1. monoclinic Cu3AsSe2S2 (space group No. 5), (210)-oriented surface: DFT (r2SCAN) surface energy σ 0.31 J/m²
2. orthorhombic Pd5BaP3 (space group No. 63), (130)-oriented surface: DFT (r2SCAN) surface energy σ 0.86 J/m²
3. hcp Hf (space group P63/mmc), (20-23) surface: DFT (r2SCAN) surface energy σ 2.06 J/m²
4. Fe11Co5 (space group P4/mmm), (001) surface: DFT (r2SCAN) surface energy σ 2.88 J/m²
5. tetragonal Bi2TlTe (space group No. 123), (310)-oriented surface: r2SCAN+rVV10 (remark: perhaps lowered by a distortion) surface energy σ 0.38 J/m²
6. orthorhombic RhLaGe2 (space group No. 63), (110)-oriented surface: DFT (r2SCAN) surface energy σ 1.21 J/m²
7. Lu6PtBi2 (space group P-62m), (11-21) surface: DFT (r2SCAN) surface energy σ 1.06 J/m²
8. A15 PtMo3 (space group No. 223), (211)-oriented surface: DFT (r2SCAN) surface energy σ 2.82 J/m²
9. trigonal AlGaN2 (space group No. 156), (10-10)-oriented surface: DFT (r2SCAN) surface energy σ 2.12 J/m²
10. rhombohedral Ca2TeCl2 (space group No. 166), (0001)-oriented surface: r2SCAN+rVV10 surface energy σ 0.09 J/m²
11. Mg2CdZn2Te5 (space group C2), (30-1) surface: r2SCAN+rVV10 surface energy σ 0.43 J/m²
12. MnCo3Si4 (space group R3), (21-31) surface: DFT (r2SCAN) surface energy σ 2.18 J/m²
13. orthorhombic gadolinium scandium oxide, (001)-oriented surface: DFT (r2SCAN) surface energy σ 1.46 J/m²
14. orthorhombic InNaP2Se6 (space group No. 43), (101)-oriented surface: DFT (r2SCAN) (remark: may be polar) surface energy σ 0.25 J/m²
15. tetragonal Nb5Ba2O9 (space group No. 123), (001)-oriented surface: DFT (r2SCAN) surface energy σ 1.11 J/m²
16. Hf2Si (space group I4/mcm), (332) surface: DFT (r2SCAN) surface energy σ 2.35 J/m²
17. Cs2Se (space group Pnma), (110) surface: r2SCAN+rVV10 surface energy σ 0.30 J/m²
18. hexagonal W5N6 (space group No. 193), (11-25)-oriented surface: DFT (r2SCAN) surface energy σ 2.09 J/m²
19. triclinic Nb2LiO5 (space group No. 1), (01-1)-oriented surface: DFT (r2SCAN) (remark: may be polar) surface energy σ 0.92 J/m²
20. trigonal AgErTe2 (space group No. 156), (11-20)-oriented surface: r2SCAN+rVV10 surface energy σ 0.57 J/m²
21. tetragonal Pd4SrSb2 (space group No. 136), (210)-oriented surface: DFT (r2SCAN) surface energy σ 0.90 J/m²
22. orthorhombic strontium tetraborate (space group No. 31), (111)-oriented surface: r2SCAN+rVV10 surface energy σ 1.42 J/m²
23. trigonal Ir2LaO6 (space group No. 162), (10-12)-oriented surface: DFT (r2SCAN) (remark: perhaps lowered by a distortion) surface energy σ 1.21 J/m²
24. tetragonal In10CuAgS16 (space group No. 115), (001)-oriented surface: DFT (r2SCAN) surface energy σ 0.35 J/m²
25. tetragonal AgYSb2 (space group No. 129), (111)-oriented surface: DFT (r2SCAN) surface energy σ 0.76 J/m²
26. orthorhombic Nb2CsS4 (space group No. 58), (010)-oriented surface: r2SCAN+rVV10 surface energy σ 0.30 J/m²
27. orthorhombic WThB4 (space group No. 65), (110)-oriented surface: DFT (r2SCAN) surface energy σ 2.20 J/m²
28. triclinic CdAg2SiTeSe3 (space group No. 1), (010)-oriented surface: DFT (r2SCAN) surface energy σ 0.28 J/m²
29. orthorhombic MoVHf (space group No. 74), (011)-oriented surface: DFT (r2SCAN) surface energy σ 2.77 J/m²
30. trigonal V4SrBaN8 (space group No. 162), (0001)-oriented surface: DFT (r2SCAN) surface energy σ 0.95 J/m²
31. triclinic TaZnO3 (space group No. 2), (100)-oriented surface: DFT (r2SCAN) surface energy σ 0.74 J/m²
32. hexagonal Ti3Cd2O8 (space group No. 186), (10-10)-oriented surface: DFT (r2SCAN) surface energy σ 0.96 J/m²